First-principles data

| compound | symmetry | method | remark | result |
|---|---|---|---|---|
| LuScSi2O7 | C2 | GGA-PBE | - | avg. distance from Si to its 4 NNs 1.644 Å |
| SiGe3O8 | C2 | GGA-PBE | - | avg. distance from Si to its 4 NNs 1.636 Å; avg. distance from Ge to its 4 NNs 1.764 Å |
| ZrSn2SiO8 | Cm | GGA-PBE | - | avg. distance from Si to its 4 NNs 1.632 Å; avg. distance from Sn to its 4 NNs 1.943 Å |
| Li2SiGeO5 | Cc | LDA | - | avg. distance from Si to its 4 NNs 1.631 Å; avg. distance from Ge to its 4 NNs 1.744 Å |
| Sn3SiGe2O12 | P2 | GGA-PBE | - | avg. distance from Si to its 4 NNs 1.650 Å; avg. distance from Ge to its 4 NNs 1.771 Å |
| GeSn2Si3N8 | Pm | GGA-PBEsol | - | avg. distance from Si to its 4 NNs 1.759 Å; avg. distance from Sn to its 4 NNs 2.018 Å |
| SiGe3 | Imm2 | GGA-PBE | - | avg. distance from Si to its 4 NNs 2.435 Å |
| PbSiO3 | Cm | LDA | - | avg. distance from Si to its 4 NNs 1.707 Å |
| SiGe3N4O2 | P1 | GGA-PBE | - | avg. distance from Si to its 4 NNs 1.718 Å |
| Ge3SnSi2N8 | Pm | GGA-PBEsol | - | avg. distance from Si to its 4 NNs 1.769 Å; avg. distance from Sn to its 4 NNs 1.985 Å |
| SiC2O6 | C222 | GGA-PBEsol | doubtful | avg. distance from Si to its 4 NNs 1.599 Å |
| Si2GeS6 | C2 | GGA-PBEsol | - | avg. distance from Si to its 4 NNs 2.145 Å; avg. distance from Ge to its 4 NNs 2.244 Å |